First-principles data

Calculations on H interstitial near the amorphous ZrO₂/amorphous Al₂O₃ interface (5.8 Å from interface 2 in a-ZrO₂, bonded to 1 O for q = +1 and to 2 Zr for q = -1) with HSE06 (remark: one site in one model; a metastable level; the glass itself may hold the carrier; the H stays a proton, with its electrons on the stack's own atoms; its depth differs with its charge; this method missed its lab check; includes rebonding) yield a vertical transition level relative to the a-ZrO₂ valence band maximum, q = 0 → +1 of 3.60 eV, a relaxation energy after the vertical transition from charge 0 to +1 of 1.44 eV and a mass-weighted displacement ΔQ between charge states +1 and 0 of 10.3 amu^½ Å.